Task: estimate the ωB97M-V//PBE0-D3(BJ) result for gaseous NiCl2(NH3).
Answer: ground-state spin multiplicity (2S+1) 3

Q: What does ωB97M-V//ωB97X-D3(BJ) give for gaseous Nb(NMe2)2 (name: bis(dimethylamido)niobium)?
A: The multiplicity of the electronic ground state is 4.

Task: estimate the ωB97M-V//ωB97X-D3(BJ) result for gaseous Cu(acac)(OH2)⁺ (cation of: (acetylacetonato)(aqua)copper) (remark: a structure keeps a stray imaginary mode).
Answer: multiplicity of the electronic ground state 2

Task: estimate the ωB97M-V//ωB97X-D3(BJ) result for gaseous V(SH)3⁻ (anion of: tris(sulfanyl)vanadium).
Answer: multiplicity of the electronic ground state 4

Task: estimate the ωB97M-V//PBE0-D3(BJ) result for gaseous Mo(CH2CHCH2)Cp(CO)2.
Answer: ground-state spin multiplicity (2S+1) 1

Task: estimate the ωB97M-V//ωB97X-D3(BJ) result for gaseous Ta(NMe2)3⁻ (anion of: tris(dimethylamido)tantalum) (remark: the ion is at best metastable).
Answer: multiplicity of the electronic ground state 2

Q: What does ωB97M-V//ωB97X-D3(BJ) give for gaseous Ir(NH3) (name: ammineiridium)?
A: The multiplicity of the electronic ground state is 2.

Task: estimate the ωB97M-V//ωB97X-D3(BJ) result for gaseous WF2Cl3⁺ (cation of: trichlorodifluorotungsten).
Answer: multiplicity of the electronic ground state 1